Calculated properties

1. CaH6N3Rb [C2/c], neutral H monovacancy (site 2 of 3), 44-atom cell: DFT-PBEsol net spin moment of the cell 1 μB
2. CsF3V [Pm-3m], neutral vanadium monovacancy, 40-atom cell: DFT (r2SCAN) net spin moment of the cell 1.009 μB, largest spin moment on one atom 2.469 μB
3. cristobalite-type GeO2 [P41212], Sc-for-Ge substitution, 1 in 8: mBJ net spin moment of the cell 1 μB, largest spin moment on one atom 0.498 μB
4. AlNaO6Pb2 [R3], Pd-for-Na substitution, 1 in 4: PBEsol+SOC (remark: doubtful: the moment doesn't fit the electron count, so bands are partly filled on this k-mesh) net spin moment of the cell 1.592 μB, largest spin moment on one atom 1.156 μB, largest orbital moment on one atom, in size 0.200 μB
5. As4In6PSb [P3m1], Mg-for-In substitution (site 4 of 6), 1 in 18: DFT (r2SCAN) (remark: doubtful: the moment doesn't fit the electron count, so bands are partly filled on this k-mesh) net spin moment of the cell 0.550 μB, largest spin moment on one atom 0.049 μB
6. AcK2LaS4 [P2/m], Zr-for-La substitution, 1 in 4: DFT (r2SCAN) net spin moment of the cell 1 μB, largest spin moment on one atom 0.508 μB
7. ordered KLiS0.5Se0.5 [P4mm], As-for-S substitution, 1 in 4: rMS-RPBEl net spin moment of the cell 1 μB, largest spin moment on one atom 0.315 μB
8. Cl6MnRb2 [Fm-3m], O-for-Cl substitution, 1 in 24: DFT (r2SCAN) net spin moment of the cell 11 μB, largest spin moment on one atom 3.008 μB
9. AgCNS [Pnnm], Cd-for-Ag substitution, 1 in 8: DFT (LDA) (remark: doubtful: the moment doesn't fit the electron count, so bands are partly filled on this k-mesh) net spin moment of the cell 0.751 μB, largest spin moment on one atom 0.341 μB
10. BaCu2GeS4 [P3121], neutral Cu monovacancy, 24-atom cell: DFT-PBEsol (remark: doubtful) net spin moment of the cell 0.225 μB, largest spin moment on one atom 0.036 μB
11. BiK4O12Ta3 [Im-3m], neutral Ta monovacancy, 40-atom cell: DFT-PBEsol (remark: doubtful: the moment doesn't fit the electron count, so bands are partly filled on this k-mesh) net spin moment of the cell 4.777 μB, largest spin moment on one atom 0.578 μB
12. O6SnTa2 [C2/c], Nb-for-Sn substitution, 1 in 4: MGGAC net spin moment of the cell 2.994 μB, largest spin moment on one atom 1.918 μB
13. NaMnCl3 [R-3], neutral Na vacancy, 30-atom cell: AM05 net spin moment of the cell 29 μB, largest spin moment on one atom 4.497 μB
14. HfMoO4 [I41/amd], neutral antisite Mo on the Hf sublattice, 24-atom cell: DFT (LDA) net spin moment of the cell 10 μB, largest spin moment on one atom 1.711 μB
15. FeLa2LiO6 [R-3], Hf-for-La substitution, 1 in 8: r2SCAN+rVV10 (remark: not the ground state) net spin moment of the cell 11 μB, largest spin moment on one atom 2.379 μB
16. InN [F-43m], Pd-for-In substitution, 1 in 16: optPBE-vdW net spin moment of the cell 2.924 μB, largest spin moment on one atom 1.173 μB
17. Mg2C3 [Pnnm], Ag substituting for Mg, 1 in 16: DFT-PBEsol (remark: doubtful: the moment doesn't fit the electron count, so bands are partly filled on this k-mesh) net spin moment of the cell 0.770 μB, largest spin moment on one atom 0.048 μB
18. anti-CdCl2-type Cs2O, neutral Li interstitial, 36-atom cell: DFT (r2SCAN) (remark: doubtful: the moment doesn't fit the electron count, so bands are partly filled on this k-mesh) net spin moment of the cell 0.774 μB, largest spin moment on one atom 0.022 μB
19. MoS5TeW2 [P3m1], neutral S monovacancy (site 3 of 5), 36-atom cell: SCAN+rVV10 net spin moment of the cell 0.072 μB, largest spin moment on one atom 0.022 μB
20. Ca6GeO8 [Fm-3m], neutral Li interstitial, 30-atom cell: DFT (LDA) (remark: doubtful) net spin moment of the cell 0.230 μB, largest spin moment on one atom 0.064 μB
21. ClCuH3N [I213], neutral Cl monovacancy, 48-atom cell: DFT (r2SCAN) net spin moment of the cell 1 μB, largest spin moment on one atom 0.131 μB
22. F5InMg [C2/c], neutral F monovacancy (site 1 of 3), 28-atom cell: DFT (r2SCAN) net spin moment of the cell 1 μB
23. AgCa2Se4Y [P2/m], Br-for-Se substitution (next to 2 Ag, 3 Ca and 1 Y), 1 in 16: hybrid DFT (HSE06) (remark: doubtful) net spin moment of the cell 0.000 μB, largest spin moment on one atom 0.000 μB
24. ordered Cd0.5Zn0.5Se [Pmn21], neutral Cd monovacancy, 32-atom cell: TASK (remark: doubtful: the moment doesn't fit the electron count, so bands are partly filled on this k-mesh) net spin moment of the cell 1.088 μB, largest spin moment on one atom 0.152 μB
25. BiInNa2Se4 [P2/m], neutral Na monovacancy (site 2 of 2), 32-atom cell: r2SCAN+D3(BJ) (remark: doubtful: the moment doesn't fit the electron count, so bands are partly filled on this k-mesh) net spin moment of the cell 0.500 μB, largest spin moment on one atom 0.040 μB
26. Cs5HF4 [I4/m], neutral Cs interstitial, 30-atom cell: DFT-PBEsol net spin moment of the cell 1 μB, largest spin moment on one atom 0.034 μB
27. NaCrSe2 [P-3m1], Mn substituting for Cr, 1 in 9: DFT (LDA) net spin moment of the cell 28 μB, largest spin moment on one atom 4.178 μB
28. CuGaO4Pd [Imma], neutral antisite Cu on the Pd sublattice, 28-atom cell: PBEsol+U net spin moment of the cell 3 μB, largest spin moment on one atom 0.758 μB
29. Cl3Fe [P1], S-for-Cl substitution (site 3 of 6), 1 in 24: DFT (r2SCAN) net spin moment of the cell 1 μB, largest spin moment on one atom 3.796 μB
30. N6OP4 [Pnnm], Ge-for-P substitution (next to 4 N), 1 in 16: DFT (r2SCAN) net spin moment of the cell 1 μB, largest spin moment on one atom 0.162 μB
31. CsOsNO3 [Pnma], F substituting for O (3-fold site), 1 in 12: GAM net spin moment of the cell 1 μB, largest spin moment on one atom 0.543 μB
32. Cs2Ni3S4 [P63/mmc], Bi substituting for Ni, 1 in 12: DFT-PBEsol (remark: doubtful: the moment doesn't fit the electron count, so bands are partly filled on this k-mesh) net spin moment of the cell 0.503 μB, largest spin moment on one atom 0.124 μB